1. Sc₅SbAs₂ [Pnma]: r2SCAN+rVV10 shear modulus 45 GPa, Young's modulus (Y) 114 GPa
2. Cd₅TeSe₄ [P3m1]: derived from HSE06, and from the study of doping limits (r2SCAN+rVV10, against HSE06's band edges) energy span from the hole-doping limit to the electron-doping limit 2.16 eV